First-principles data

C₁₆H₁₀ZnN₄O₂ (space group P-1, triclinic)
functional: rVV10
average volume per atom: 9.9 Å^3/atom

MoGa2SbO8 (space group Cmmm)
functional: PET-OMat-S (machine-learned potential)
remark: not the ground state
K_0: 185 GPa